- dissociation of adsorbed HCHO into adsorbed CH2 and O on N(CH3)2-precovered Mo(110) (4.5 N(CH3)2 per nm²), 1.12 nm² cell: harmonic transition-state theory on optB88-vdW//rev-vdW-DF2 (remark: the same calculation in rev-vdW-DF2 missed its lab check on clean surfaces' barriers; the layer rearranges into a higher form than its reference, and a lower one may exist) log10(kf/s⁻¹) at 200 °C 5.7, log10(kf/s⁻¹) at 300 °C 7.0, log10(kf/s⁻¹) at 400 °C 7.9, log10 of the site-normalized backward rate constant in s⁻¹ at unit coverages, 300 °C -7.7
- step Ti(N(CH3)2)2(NH3)Cl2* → Ti(N(CH3)2)2(NH2)Cl2* + H* on the (100) facet of TiN with mixed N–Ti termination: harmonic transition-state theory on rev-vdW-DF2 (remark: this method missed its lab check on barriers) log10(kf/s⁻¹) at 200 °C -0.7, log10(kf/s⁻¹) at 300 °C 1.5, log10(kf/s⁻¹) at 400 °C 3.1, log10 of the site-normalized backward rate constant in s⁻¹ at unit coverages, 300 °C 4.8
- the reaction Ir(EtCp)(chd)* → Ir(EtCp)* + chd* on Ir(111) precovered with 3.7 NH per nm², 1.61 nm² cell, chd: 1,3-cyclohexadiene: harmonic transition-state theory on optB88-vdW//rev-vdW-DF2 (remark: the same calculation in rev-vdW-DF2 missed its lab check on clean surfaces' barriers; the layer has a lower arrangement that the search missed; the search may have missed a lower arrangement of the layer; DFT didn't follow the whole path; may be too fast, as any rise to the separated fragments isn't counted) log10(kf/s⁻¹) at 200 °C -1.5, log10(kf/s⁻¹) at 300 °C 1.2, log10(kf/s⁻¹) at 400 °C 3.1, log10 of the reactive sticking probability at 300 °C, assuming no blocking by the layer -7.1
- dissociation of adsorbed NiN into adsorbed Ni and N on Al-terminated Ni2Al3(10-11): harmonic transition-state theory on r2SCAN+rVV10//rev-vdW-DF2 (remark: the same calculation in rev-vdW-DF2 missed its lab check on barriers; the saddle has no imaginary mode on a rigid slab; the saddle is mainly another motion than the bond's breaking) log10(kf/s⁻¹) at 200 °C 12.2, log10(kf/s⁻¹) at 300 °C 12.3, log10(kf/s⁻¹) at 400 °C 12.3, log10 of the site-normalized backward rate constant in s⁻¹ at unit coverages, 300 °C -3.6
- the reaction cyclo[C(CHCH3)CHCHCHCH]* → cyclo[C(CCH3)CHCHCHCH]* + H* on Co/Si-terminated CoSi2(110): harmonic transition-state theory on RPBE//rev-vdW-DF2 log10(kf/s⁻¹) at 200 °C 3.1, log10(kf/s⁻¹) at 300 °C 5.0, log10(kf/s⁻¹) at 400 °C 6.4, log10 of the reactive sticking coefficient at 300 °C -10.8
- reaction Cu(P(CH3)3)(Cp)* → Cu(cyclo[CCHCHCHCH])(P(CH3)3)* + H* on Al-terminated θ-CuAl2(001) precovered with 3.3 (Cp) per nm², 1.83 nm² cell: harmonic transition-state theory on rev-vdW-DF2 (remark: this method missed its lab check on clean surfaces' barriers; the surface itself rearranges; the layer rearranges into a higher form than its reference, and a lower one may exist; the search may have missed a lower arrangement of the layer; may be too fast, as any rise to the separated fragments isn't counted) log10(kf/s⁻¹) at 200 °C 2.4, log10(kf/s⁻¹) at 300 °C 3.9, log10(kf/s⁻¹) at 400 °C 5.0
- the reaction Si2Cl6* → SiCl2SiCl3* + Cl* on Co/Si-terminated CoSi(100) precovered with 1.9 (Cp) per nm², 1.56 nm² cell: harmonic transition-state theory on r2SCAN+rVV10//rev-vdW-DF2 (remark: the same calculation in rev-vdW-DF2 missed its lab check on clean surfaces' barriers; the slab's lower magnetic state isn't used; may be too fast, as any rise to the separated fragments isn't counted) log10(kf/s⁻¹) at 200 °C 11.1, log10(kf/s⁻¹) at 300 °C 11.4, log10(kf/s⁻¹) at 400 °C 11.6, log10 of the reactive sticking probability at 300 °C, assuming no blocking by the layer 0.0
- reaction Mo(cyclo[CCHCHCHCHCH])(C6H6)* → Mo(C6H6)* + cyclo[CCHCHCHCHCH]* on Mo/Si-terminated tetragonal MoSi2(110): harmonic transition-state theory on RPBE//rev-vdW-DF2 log10(kf/s⁻¹) at 200 °C 5.6, log10(kf/s⁻¹) at 300 °C 6.9, log10(kf/s⁻¹) at 400 °C 7.8, log10 of the site-normalized backward rate constant in s⁻¹ at unit coverages, 300 °C 8.6
- the reaction Ru(CH3)(Cp)* → Ru(CH3)* + (Cp)* on Ru(0001): harmonic transition-state theory on RPBE//rev-vdW-DF2 (remark: an adsorbate's ring lies on the surface, and has nearly left its metal; DFT didn't follow the whole path) log10(kf/s⁻¹) at 200 °C 8.9, log10(kf/s⁻¹) at 300 °C 9.6, log10(kf/s⁻¹) at 400 °C 10.2
- the reaction CCHCH2O* → CH2CHC* + O* on Pt(111): harmonic transition-state theory on rev-vdW-DF2 (remark: this method missed its lab check on barriers) log10(kf/s⁻¹) at 200 °C 1.6, log10(kf/s⁻¹) at 300 °C 3.6, log10(kf/s⁻¹) at 400 °C 5.1, log10 of the site-normalized backward rate constant in s⁻¹ at unit coverages, 300 °C 2.5
- reaction Ru(tmm)(CO)3* → Ru(CO)3* + tmm* on Al-terminated RuAl(100) precovered with 3.1 CH3CH(CH2)CH3 per nm², 1.61 nm² cell, tmm: trimethylenemethane: harmonic transition-state theory on rev-vdW-DF2 (remark: this method missed its lab check on clean surfaces' barriers; only an estimate, as no saddle converged; may be too fast, as any rise to the separated fragments isn't counted) log10(kf/s⁻¹) at 200 °C -17.2, log10(kf/s⁻¹) at 300 °C -12.0, log10(kf/s⁻¹) at 400 °C -8.3, log10 of the reactive sticking probability at 300 °C, assuming no blocking by the layer -21.8
- reaction Rh(EtCp)(chd)* → Rh(cyclo[C(CHCH3)CHCHCHCH])(chd)* + H* on Rh(211) precovered with 7.3 CO per nm², 1.78 nm² cell, chd: 1,3-cyclohexadiene: harmonic transition-state theory on r2SCAN+rVV10//rev-vdW-DF2 (remark: the same calculation in rev-vdW-DF2 missed its lab check on clean surfaces' barriers; the slab's lower magnetic state isn't used; may be too fast, as any rise to the separated fragments isn't counted) log10(kf/s⁻¹) at 200 °C 7.0, log10(kf/s⁻¹) at 300 °C 7.9, log10(kf/s⁻¹) at 400 °C 8.6, log10 of the reactive sticking probability at 300 °C, assuming no blocking by the layer 0.0
- dissociation of adsorbed ZrI4 into ZrI3* and I* on Al-terminated ZrAl3(110) (D0₂₃ structure): harmonic transition-state theory on r2SCAN+rVV10//rev-vdW-DF2 (remark: the same calculation in rev-vdW-DF2 missed its lab check on barriers) log10(kf/s⁻¹) at 200 °C 6.3, log10(kf/s⁻¹) at 300 °C 7.5, log10(kf/s⁻¹) at 400 °C 8.3, log10 of the site-normalized backward rate constant in s⁻¹ at unit coverages, 300 °C 7.6, log10 of the reactive sticking coefficient at 300 °C 0.0
- the reaction H2O* → OH* + H* on Al-terminated NiAl(100): harmonic transition-state theory on r2SCAN+rVV10//rev-vdW-DF2 (remark: the same calculation in rev-vdW-DF2 missed its lab check on barriers) log10(kf/s⁻¹) at 200 °C 10.2, log10(kf/s⁻¹) at 300 °C 10.6, log10(kf/s⁻¹) at 400 °C 10.9, log10 of the site-normalized backward rate constant in s⁻¹ at unit coverages, 300 °C -3.6, log10 of the reactive sticking coefficient at 300 °C 0.0
- step AlH(CH3)2I* + Cu* -> Al(CH3)2I* + CuH* over Al/Cu-terminated η2-CuAl(001), axes b < c < a: harmonic transition-state theory on r2SCAN+rVV10//rev-vdW-DF2 (remark: the same calculation in rev-vdW-DF2 missed its lab check on barriers; the saddle is only one stage's, and another may be higher; the barrier may be too low, as DFT didn't follow the whole path; DFT didn't follow the whole path) log10 of the site-normalized forward rate constant in s⁻¹ at unit coverages, 200 °C 12.8, log10 of the site-normalized forward rate constant in s⁻¹ at unit coverages, 300 °C 12.7, log10 of the site-normalized forward rate constant in s⁻¹ at unit coverages, 400 °C 12.6, log10 of the site-normalized backward rate constant in s⁻¹ at unit coverages, 300 °C 6.7
- reaction NH* → H* + N* on Al/Co-terminated CoAl(110) precovered with 6.6 AlCl per nm², 0.91 nm² cell: harmonic transition-state theory on optB88-vdW//rev-vdW-DF2 (remark: the same calculation in rev-vdW-DF2 missed its lab check on clean surfaces' barriers; the barrier may be too high, as the path starts above the reactants' lowest state; the layer rearranges into a higher form than its reference, and a lower one may exist) log10(kf/s⁻¹) at 200 °C -4.4, log10(kf/s⁻¹) at 300 °C -1.2, log10(kf/s⁻¹) at 400 °C 1.0, log10 of the site-normalized backward rate constant in s⁻¹ at unit coverages, 300 °C -1.6
- transfer of one chlorine atom from RhCl(CO)2* to the surface, leaving Rh(CO)2*, on H-modified RhAl(110) (Al/Rh-terminated, 11.9 preadsorbed H/nm²), 1.01 nm² cell: harmonic transition-state theory on r2SCAN+rVV10//rev-vdW-DF2 (remark: the same calculation in rev-vdW-DF2 missed its lab check on clean surfaces' barriers; the barrier may be too high, as the path starts above the reactants' lowest state; the saddle has no imaginary mode on a rigid slab; may be too fast, as any rise to the separated fragments isn't counted) log10(kf/s⁻¹) at 200 °C 5.8, log10(kf/s⁻¹) at 300 °C 7.1, log10(kf/s⁻¹) at 400 °C 8.0, log10 of the reactive sticking probability at 300 °C, assuming no blocking by the layer 0.0
- H2* dissociation to 2 H* on Al3Ti(110) (Al-terminated, 8.6 I/nm² precoverage), 1.4 nm² cell: harmonic transition-state theory on r2SCAN+rVV10//rev-vdW-DF2 (remark: the same calculation in rev-vdW-DF2 missed its lab check on clean surfaces' barriers; the surface itself rearranges; the layer rearranges into a lower form than its reference; the layer has a lower arrangement that the search missed; counts from the reactant's rearranged layer; the top may be too high, as its layer is in a higher form than the reactant's; the search may have missed a lower arrangement of the layer; may include a further rebuilding of the surface; a lower path may have been missed; DFT didn't follow the whole path) log10(kf/s⁻¹) at 200 °C -3.4, log10(kf/s⁻¹) at 300 °C -1.1, log10(kf/s⁻¹) at 400 °C 0.5
- reaction ScCp2Cl* → Sc(cyclo[CCHCHCHCH])CpCl* + H* on Al/Sc-terminated Al3Sc(111) precovered with 6.9 Cl per nm², 2.03 nm² cell: harmonic transition-state theory on RPBE//rev-vdW-DF2 (remark: an adsorbed state may be short-lived; may be too fast, as any rise to the separated fragments isn't counted) log10(kf/s⁻¹) at 200 °C -12.6, log10(kf/s⁻¹) at 300 °C -8.4, log10(kf/s⁻¹) at 400 °C -5.4
- surface reaction SiHCl3* → SiCl3* + H* on nickel-terminated δ-Ni2Si(100) (axes b < a < c) precovered with 5.7 chlorine atoms/nm², 1.05 nm² cell: harmonic transition-state theory on RPBE//rev-vdW-DF2 (remark: may be too fast, as any rise to the separated fragments isn't counted; the reactant is unbound in this method, so this means little) log10(kf/s⁻¹) at 200 °C 10.8, log10(kf/s⁻¹) at 300 °C 11.2, log10(kf/s⁻¹) at 400 °C 11.5
- reaction Mo(N(CH3)2)4* → Mo(CH3NCH2)(N(CH3)2)3* + H* on Si-terminated Mo5Si3(110): harmonic transition-state theory on optB88-vdW//rev-vdW-DF2 (remark: the same calculation in rev-vdW-DF2 missed its lab check on barriers) log10(kf/s⁻¹) at 200 °C 3.5, log10(kf/s⁻¹) at 300 °C 5.2, log10(kf/s⁻¹) at 400 °C 6.4, log10 of the site-normalized backward rate constant in s⁻¹ at unit coverages, 300 °C 3.4, log10 of the reactive sticking coefficient at 300 °C 0.0
- reaction Ti(N(CH3)2)3(Cp)* → Ti(N(CH3)2)2(Cp)* + N(CH3)2* on Si-terminated C54-TiSi2(111) precovered with 17.6 Ti per nm², 1.82 nm² cell: harmonic transition-state theory on rev-vdW-DF2 (remark: this method missed its lab check on clean surfaces' barriers; the program warned about an electronic state; an adsorbed state may be short-lived; the surface itself rearranges; may be too fast, as any rise to the separated fragments isn't counted) log10(kf/s⁻¹) at 200 °C 6.7, log10(kf/s⁻¹) at 300 °C 7.7, log10(kf/s⁻¹) at 400 °C 8.4
- reaction H2* + Br* → HBr* + H* on Sc/Si-terminated ScSi(010) (axes c < a < b): harmonic transition-state theory on RPBE//rev-vdW-DF2 (remark: probably too high; no saddle, and the path may rise further) log10 of the site-normalized forward rate constant in s⁻¹ at unit coverages, 200 °C -9.3, log10 of the site-normalized forward rate constant in s⁻¹ at unit coverages, 300 °C -5.6, log10 of the site-normalized forward rate constant in s⁻¹ at unit coverages, 400 °C -2.9
- SiClF3(ads) → SiF3(ads) + Cl(ads) on clean Si-terminated ZrSi2(021), axes c < a < b: harmonic transition-state theory on optB88-vdW//rev-vdW-DF2 (remark: the same calculation in rev-vdW-DF2 missed its lab check on barriers; DFT didn't follow the whole path) log10(kf/s⁻¹) at 200 °C 5.7, log10(kf/s⁻¹) at 300 °C 6.7, log10(kf/s⁻¹) at 400 °C 7.4, log10 of the site-normalized backward rate constant in s⁻¹ at unit coverages, 300 °C -5.2, log10 of the reactive sticking coefficient at 300 °C -6.4